Calculated properties

triclinic SrMgCr(PO4)2 (No. 2), 300 K / r2SCAN+U / median τph (heat carriers): 4.4 ps
cubic GaAs(100)/tetragonal ZnGeAs2(100) heterojunction, coincidence cell 2 / r2SCAN+rVV10 with dielectric-dependent hybrid r2SCAN band edges (remark: not checked against measurements) / ΔEv (film relative to the substrate): -0.17 eV / ΔEc (film relative to the substrate): 0.21 eV